DFT results

Q: What does r2SCAN with HSE06 band edges give for interstitial B in monoclinic ZrO2 (space group P21/c) (remark: a lower state may be missing; such peaks were too low in GaN)?
A: The peak photon energy emitted if hole capture by the -3 charge state is radiative is 3.64 eV.

Q: What does r2SCAN+rVV10 with HSE06 band edges give for interstitial Pt (Pt_i) in alpha-arsenic(III) selenide (remark: a lower state may be missing; such peaks were too low in GaN)?
A: The photoluminescence peak energy for radiative recombination of a conduction-band electron with the defect in charge state +2 is 0.78 eV.

Task: estimate the r2SCAN+rVV10 with HSE06 band edges result for a Sn dopant on a Te site (SnTe) in ordered Mg0.75Cd0.25Te (space group P-43m, #215) (ordered phase of the alloy) (remark: such peaks were too low in GaN).
Answer: photoluminescence peak energy for radiative recombination of a conduction-band electron with the defect in charge state +2 0.76 eV

Task: estimate the r2SCAN with HSE06 band edges result for interstitial Co (Co_i) in zircon-type hafnium orthosilicate (remark: a lower state may be missing; such peaks were too low in GaN).
Answer: photoluminescence peak energy for radiative recombination of a conduction-band electron with the defect in charge state +2 3.33 eV

Q: What does r2SCAN with HSE06 band edges give for a W dopant on a Ga site (WGa) in luzonite Ga0.75Al0.25As (ordered phase of the alloy) (remark: such peaks were too low in GaN)?
A: The peak photon energy emitted if hole capture by the 0 charge state is radiative is 0.92 eV.

Task: estimate the r2SCAN with HSE06 band edges result for a Re dopant on a Si site (ReSi) in ZrSiO4 (zirconium orthosilicate) (space group I41/amd, #141) (remark: such peaks were too low in GaN).
Answer: peak photon energy emitted if hole capture by the 0 charge state is radiative 2.73 eV

Q: What does r2SCAN with HSE06 band edges give for a Zr dopant on a Ga site (ZrGa) in ordered Ga0.875Al0.125As (space group F-43m, #216) (ordered alloy, 24g Wyckoff site, 4-fold As coordination, average bond length 2.46 Å) (remark: such peaks were too low in GaN; this method missed its lab check on levels)?
A: The peak photon energy emitted if hole capture by the 0 charge state is radiative is 1.01 eV.

Task: estimate the r2SCAN with HSE06 band edges result for a Nb dopant on an Al site (NbAl) in cubic aluminium phosphide (remark: such peaks were too low in GaN).
Answer: photoluminescence peak energy for radiative recombination of a conduction-band electron with the defect in charge state +1 1.01 eV

Q: What does r2SCAN with HSE06 band edges give for a Pd dopant on a Ga site (PdGa) in ordered Ga0.25Al0.75P (space group P-43m, #215) (ordered phase of the alloy) (remark: such peaks were too low in GaN)?
A: The photoluminescence peak energy for radiative recombination of a conduction-band electron with the defect in charge state 0 is 0.98 eV.

Q: What does r2SCAN+rVV10 with HSE06 band edges give for Cu on Zn's site in MgZnSe2 (space group P-4m2) (an ordered alloy) (remark: such peaks were too low in GaN; this method missed its lab check on levels)?
A: The photoluminescence peak energy for radiative recombination of a conduction-band electron with the defect in charge state 0 is 1.61 eV.

Q: What does r2SCAN with HSE06 band edges + a polaron self-interaction correction give for a Ca dopant on a Mg site (CaMg) in normal spinel magnesium aluminum oxide (remark: such peaks were too low in GaN)?
A: The photoluminescence peak energy for radiative recombination of a conduction-band electron with the defect in charge state +1 is 5.04 eV.

Q: What does r2SCAN+rVV10 with HSE06 band edges give for a Ni dopant on a Ge site (NiGe) in cristobalite-like germanium(IV) selenide (space group I-42d, #122) (remark: such peaks were too low in GaN; this method missed its lab check on levels)?
A: The peak photon energy emitted if hole capture by the -2 charge state is radiative is 1.27 eV.

Q: What does r2SCAN with HSE06 band edges give for a Mo dopant on a Zr site (MoZr) in orthorhombic perovskite lead zirconium oxide (space group Pbam, #55) (remark: such peaks were too low in GaN)?
A: The peak photon energy emitted if hole capture by the +1 charge state is radiative is 1.33 eV.

Task: estimate the r2SCAN with HSE06 band edges + a polaron self-interaction correction result for a B dopant on an Al site (BAl) in AlN (aluminium nitride) (remark: such peaks were too low in GaN).
Answer: photoluminescence peak energy for radiative recombination of a conduction-band electron with the defect in charge state +1 3.39 eV

Q: What does r2SCAN with HSE06 band edges + a polaron self-interaction correction give for a Sr dopant on an Al site (SrAl) in Y3Al5O12 garnet (substitutional site 16a, coordination number 6 with O ligands, mean bond length at the site 1.92 Å) (remark: a charge may not be stable; such peaks were too low in GaN; this method missed its lab check on levels)?
A: The photoluminescence peak energy for radiative recombination of a conduction-band electron with the defect in charge state 0 is 3.48 eV.

Task: estimate the r2SCAN+rVV10 with HSE06 band edges result for a H dopant on a S site (HS) in orthorhombic antimony(III) sulfide (Wyckoff position 4c, coordinated by 3 Sb at an average distance of 2.75 Å) (remark: such peaks were too low in GaN; this method missed its lab check on levels).
Answer: peak photon energy emitted if hole capture by the -1 charge state is radiative 0.49 eV